formula, symmetry, case, theory, result
magnesium cyanamide (MgCN2), No. 58, -, r²SCAN+rVV10, mass density 2.58 g/cc; energy above the lowest-energy combination of other phases 53 meV/atom; cohesive energy per atom 5.52 eV atom⁻¹
magnesium metasilicate (MgSiO3), No. 12, -, a fit to the RPA's screening (on r²SCAN's bands), screening parameter μ 1.48 Å⁻¹
Au4MoTe2S2, P-3, no spin, r²SCAN+rVV10, mean atomic volume 24 A^3/atom
Al3ZnO5, No. 143, -, r2SCAN, formation energy -2.9 eV atom⁻¹
Re3Se4F, No. 2, -, HSE06, calculated minimum direct band gap 2.05 eV; calculated energy gap including spin-orbit interaction 1.75 eV
CdInSbTe, R3m, -, r²SCAN+rVV10, mass density 5.63 g/cc; energy above the lowest-energy combination of other phases 134 meV/atom; cohesive energy per atom 2.54 eV atom⁻¹; Fermi-level density of states 0.10 per eV per atom
Al2FeSc, No. 63, "double counting: fixed, bands: pbesol, kelvin: 600", "PBEsol+DMFT at 600 K with a fixed double counting, paramagnetic", DMFT spectral gap in the paramagnetic state 0.0 eV; DMFT mass enhancement 1.71; DMFT electronic specific heat coefficient per formula unit 19.4 mJ/(mol K²); largest screened local moment along one axis from paramagnetic DMFT 0.93 μB; largest single-axis instantaneous local moment from dynamical mean-field theory 1.93 μB
VTi2MgN4, No. 166, -, PBEsol, shear modulus of elasticity 176 GPa; Young's modulus (Y) 431 GPa
BaB2C2, I4/mcm, -, "a learned potential, on a structure that the potential relaxed and DFT didn't", "volume of the MLFF-optimized structure without DFT optimization 13.09 A^3/atom; MLFF formation energy E_form of the MLFF-optimised structure without DFT re-optimisation -0.321 eV atom⁻¹; MLIP energy above competing phases (MLIP-relaxed structure, no DFT relaxation) 9 meV/atom"
Cr3SiTe3, No. 8, -, r2SCAN, total magnetic moment per atom 0.5 μ_B/atom
ordered In0.5Al0.5Te, No. 156, -, HSE06, calculated energy band gap 0.8 eV
MgBaP2, No. 62, (011) surface, r²SCAN+rVV10, IP 2.4 eV
Al7B16, No. 47, no spin, r2SCAN, mass density 3.01 g/cc; cohesive energy per atom 5.44 eV atom⁻¹; Fermi-level density of states 0.104 per eV per atom
Mn3O2Se, No. 15, -, r2SCAN, maximum magnetic moment on an individual atom 4.15 μB; saturation magnetisation μ_0M_s 0.00 T; energy of the lowest non-ferromagnetic order relative to the ferromagnetic state -207 meV per magnetic atom
PtRh2Zr, No. 123, -, r2SCAN, formation energy -0.9 eV atom⁻¹
Na2V2PO8SF3, No. 22, -, r²SCAN+U, maximum magnetic moment on an individual atom 1.49 μB; saturation magnetisation μ_0M_s 0.00 T; energy of the lowest non-ferromagnetic order relative to the ferromagnetic state -1 meV per magnetic atom